Calculated properties

At the rVV10 level, a sheet of WReSe4 [Pmmn] (1 layer) shows a cleavage energy of 0.48 J/m2.

At the AM05 level, a Ga₂In₂STe₃(112̄0) slab [R3m] (film thickness 4.1 Å) shows an electron affinity of 4.43 eV.

At the HSEsol level, the (110) facet of Sc-Ag-In compound Sc₅Ag₄In [P4/mmm] (film thickness 4.8 Å) shows a density of states within about 0.2 eV of the Fermi level of 0.758 states/eV per atom.

According to HSE06, Pb substituting for Al in ZnAlSiN3 [P1] (1 in 6) (remark: doubtful: it includes the strain energy of another functional's geometry) has a substitution energy of 7.35 eV.

At the TASK level, a neutral missing aluminum atom (VAl) (site 1 of 2) in lanthanum iron aluminum oxide LaFeAl₂O₆ [R3] (40 atoms/cell) (remark: not the ground state) shows a net spin moment of the cell of 17 μB and a largest spin moment on one atom of 4.038 μB.

At the PBEsol level, the (001) surface of Ti5Ru6Sb [Immm] (13.0 Å film) shows a density of states within about 0.2 eV of the Fermi level of 0.639 states/eV per atom.

According to r2SCAN, the (110) surface of TiPdNiAl [F-43m] (12.8 Å film) has a surface energy of 1.72 J/m2.

According to r2SCAN, an AsO₈VY₂(100) slab [I4̄m2] (film thickness 3.5 Å) has a surface energy of 0.75 J/m2.

According to LDA, Ti3VC3 [Cmcm] has a calculated band gap of 0.00 eV.

At the AM05 level, a L12 Co₃Pd(111) slab (film thickness 8.3 Å) shows a calculated band gap of 0.00 eV.

At the HSE06 level, the (100) facet of Sc-Fe-Rh compound Sc₄FeRh₃ [I4/mmm] (film thickness 8.9 Å) (remark: doubtful: it includes the strain energy of another functional's geometry) shows a surface energy of 1.57 J/m2.

According to HISS, a wurtzite cadmium monoxide(112̄0) slab (film thickness 14.5 Å) has an electron affinity of 4.74 eV.

According to HSE06, Ge7Si9 [Cm] has a calculated widest gap near the Fermi level of 1.025 eV and a calculated gap between filled and empty levels of 1.025 eV.

According to PBEsol, a silicon substitutional on phosphorus (SiP) (next to 4 Ga) in Ga₂InP₂Sb [Imm2] (1 out of 10) has a substitution energy of 0.87 eV.

At the BEEF-vdW level, the (100) surface of TiCoAl [I4mm] (4.2 Å film) shows a density of states within about 0.2 eV of the Fermi level of 0.858 states/eV per atom, a spin polarisation near the Fermi level of -15.34 % and a largest spin moment on one atom of 1.120 μB.

According to GFN1-xTB (tight binding), a neutral missing carbon atom (VC) (next to 3 Si and 1 Sn) in C₂Ge₄Si₅Sn [P1] (24 atoms/cell) has a density of states within about 0.4 eV of the Fermi level of 0.243 states/eV per atom.

At the r2SCAN level, a neutral missing cobalt atom (VCo) (9-fold site) in hafnium cobalt silicide Hf₂Co₁₂Si₇ [P6̄] (42 atoms/cell) (remark: doubtful: the cells may be in different spin or electronic states, so their differences needn't come from the stated change) shows a mean outward shift of the defect site's first shell of neighbours of -0.032 Å and a largest shift of a host atom of 0.197 Å.

At the LDA level, a sheet of TeSeF [P-1] (2 layers) (remark: doubtful) shows a work function of 5.71 eV.

At the r2SCAN level, the neutral copper self-interstitial (Cuᵢ) in Cu₃O₂Se₂Sr₂ [I4/mmm] (supercell size: 36 atoms, reference: pure elements) (remark: doubtful: a missing or small moment may come from starting with too little spin, or none) shows a defect formation energy of 1.42 eV.

At the LDA level, the (110) facet of rubidium uranium gold selenide RbUAuSe₃ [Cmcm] (film thickness 11.9 Å) shows a net moment of 0.33 μB/atom.

According to HSE06, a selenium substitutional on tellurium (SeTe) in GaHgSbTe [R3m] (12.5% Se doping) has a calculated widest gap near the Fermi level of 0.223 eV and a calculated gap between filled and empty levels of 0.223 eV.

At the MACE-MPA-0 (machine-learned potential) level, the (100) facet of uranium copper carbide UCuC₂ [P4/nmm] (film thickness 3.5 Å) shows a surface energy of 1.49 J/m2.

At the r2SCAN+D3(BJ)+SOC level, the Ba-Sr compound Ba₂Sr₇ [P3̄m1] shows a density of states within about 0.2 eV of the Fermi level of 1.408 states/eV per atom.

At the r2SCAN level, the La-Ni-Ga compound La₂Ni₂Ga [C2/c] shows a density of states within about 0.2 eV of the Fermi level of 0.671 states/eV per atom.

According to PBEsol, Sb substituting for As in Ni5As [C2/m] (1 in 6) has a substitution energy of 0.55 eV.

According to LDA, K substituting for Sr (10-fold site) in Sr4OCl6 [P63mc] (1 in 16) (remark: doubtful: it includes the strain energy of another functional's geometry) has a substitution energy of 4.73 eV.

At the r2SCAN level, an ordered YP₀.₈Sb₀.₂(112̄0) slab [R3̄m] (film thickness 6.0 Å) shows a work function of 3.87 eV.

At the PBEsol level, the (112̄0) facet of calcium lanthanum silver germanide Ca₂LaAg₂Ge₂ [R3̄m] (film thickness 4.6 Å) shows a work function of 3.11 eV.

At the r2SCAN level, O substituting for N (next to 6 Ta) in Ta2WMoN4 [P3m1] (1 in 16) shows a substitution energy of -1.06 eV.

According to HSE03+SOC, perovskite GaO₃Y [Pnma] has a calculated band gap of 5.57 eV.

According to PBEsol, a Cl₅Fr₂OW(100) slab [I4mm] (film thickness 3.6 Å) has a surface energy of 0.12 J/m2.

At the PBEsol level, the (101) facet of Ba-Sr compound Ba₃Sr₄ [I4/mmm] (film thickness 9.5 Å) shows a calculated band gap of 0.00 eV.